With r²SCAN, we obtain for monoclinic Cs4Pb3F10 in Pc a net magnetization of 0.00 μ_B/atom.
Calculations on YAlSiS in P3m1 with r²SCAN yield a net magnetization of 0.00 μ_B/atom.
With r2SCAN+rVV10, we obtain for cubic Ba2BeCl6 in Fm-3m a net magnetization of 0.00 μ_B/atom.
Calculations on HgWO4 in P2/c with r2SCAN+rVV10 yield a net magnetization of 0.00 μ_B/atom.
Calculations on cubic MgIr2In in Fm-3m with r²SCAN yield a net magnetization of 0.00 μ_B/atom.
Calculations on hexagonal Sc5Ga3 in P63/mcm with GGA-PBEsol yield a net magnetization of 0.00 μ_B/atom.
With r²SCAN, we obtain for Na4LiMg2AlF12 in R3 a net magnetization of 0.00 μ_B/atom.
Calculations on LiBiS2 in I41/amd with r²SCAN yield a net magnetization of 0.00 μ_B/atom.